DFT results

We ran DFT-HSE06 on interstitial-type Ga defect near the boundary of non-crystalline Al2O3 on non-crystalline InGa3Zn2O8 (depth of 5.2 Å in amorphous Al2O3 from interface 2, 4 O neighbor(s) in charge state +3, 1 O neighbor(s) in charge state +1) (remark: one site in one model; shallow levels aren't counted) and found that its stable charge q between the valence and conduction band edges of a-InGa3Zn2O8 is 3 e.